Calculated properties

compound  space group  theory  E_onset (direct absorption, α = 1/μm) [eV]  theoretical onset energy in excess of the band gap Eg [eV]  E_onset (direct absorption, α = 10/μm) [eV]  α_direct at λ = 589 nm [per μm]  ideal PCE at 0.5 μm absorber thickness (direct transitions only) [%]
monoclinic C20H14Cl2  P21/c  r2SCAN+rVV10 shifted to the HSE06 gap  3.22  0.08  3.39  0.00  2.6
tetragonal thallium uranate (Tl2UO4)  I4/mmm  r2SCAN shifted to the HSE06 gap with spin–orbit coupling  3.54  0.88  4.23  0.00  1.2
Pb2IF3  Cmcm  r2SCAN shifted to the HSE06 gap with spin–orbit coupling  3.53  0.17  3.79  0.00  1.2
Na2Mn3Br6Cl2  R-3m  r2SCAN+U+rVV10 shifted to the HSE06 gap  5.19  0.72  5.69  0.00  0.0